| crystal | system | functional | length of the defect's Al-N bond [angstrom] |
|---|---|---|---|
| ZnO | pair made of a substitutional Al impurity at the Zn site and a substitutional N impurity at the O site, q = 0, point group Cs | PBEsol at r²SCAN's lattice | 1.821 |